Computed values

r²SCAN run on CaBi₂ScO₆ (R3) finished: mean electron mass = 1.10 m_e